DFT results

r2SCAN gives Ca2Cu2Zn3 in C2/m a L* (CIELAB colour) of 84, a CIELAB a* of 4, a b* coordinate in CIELAB colour space of 8 and a C* of 9.